DFT results

Within r2SCAN+rVV10, Nb$_3$Si$_2$ [P4/mbm, No. 127] is found to have a density of 7.05 g/cm³, an energy above competing phases of 16 meV/atom, a cohesive energy of 6.71 eV/atom and a states at Fermi level of 0.66 per eV per atom.
ilmenite sodium antimonate was studied in r2SCAN+rVV10, where its density equals 5.01 g/cm³, its energy above competing phases equals -75 meV/atom and its cohesive energy equals 4.33 eV/atom. Experiment gives it a density of 4.95 g/cm³ (brizziite, calculated from X-ray cell).
Rb2Sn(SeO4)2 [R-3m] was studied in DFT-r2SCAN, where its density equals 4.56 g/cm³, its energy above competing phases equals 184 meV/atom and its cohesive energy equals 3.76 eV/atom.
Within DFT-r2SCAN, Ni6InSi [P4/mmm] is found to have a density of 8.92 g/cm³, an energy above competing phases of 39 meV/atom, a cohesive energy of 4.61 eV/atom and a states at Fermi level of 0.49 per eV per atom.
Gd$_2$Li$_2$Sb$_2$Se$_9$ [Pbam, No. 55] was studied in r2SCAN+rVV10, where its density equals 5.62 g/cm³, its energy above competing phases equals 31 meV/atom and its cohesive energy equals 3.87 eV/atom.
Within r2SCAN+rVV10, InTm$_2$Te [Cmcm, No. 63] is found to have a density of 8.97 g/cm³, an energy above competing phases of -24 meV/atom and a states at Fermi level of 0.44 per eV per atom.
Ti$_8$SiO$_{48}$C$_{15}$ [P1, No. 1] was studied in r2SCANh, where its density equals 2.66 g/cm³ and its energy above competing phases equals 54 meV/atom.
Within r2SCAN+rVV10, Sc8TiN6 [R-3] is found to have a density of 3.97 g/cm³, an energy above competing phases of 51 meV/atom, a cohesive energy of 6.26 eV/atom and a states at Fermi level of 0.35 per eV per atom.
Ni$_2$HgSe$_3$ [P-3m1, No. 164] was studied in r2SCAN+rVV10, where its density equals 8.24 g/cm³, its energy above competing phases equals -28 meV/atom, its cohesive energy equals 3.46 eV/atom and its states at Fermi level equals 0.19 per eV per atom.
BiTaO4 [Pnna] was studied in DFT-r2SCAN, where its density equals 9.05 g/cm³, its energy above competing phases equals -31 meV/atom and its cohesive energy equals 5.99 eV/atom. Experiment gives BiTaO4 (phase not stated) a density of 9.149 g/cm³ (from XRD lattice parameters).
IrYO$_4$ [P2$_1$/c, No. 14] was studied in DFT-r2SCAN, where its density equals 7.88 g/cm³, its energy above competing phases equals 11 meV/atom and its cohesive energy equals 5.87 eV/atom.
Within DFT-r2SCAN, Ru$_5$MgSc$_6$ [Immm, No. 71] is found to have a density of 6.49 g/cm³, an energy above competing phases of 11 meV/atom, a cohesive energy of 5.30 eV/atom and a states at Fermi level of 0.57 per eV per atom.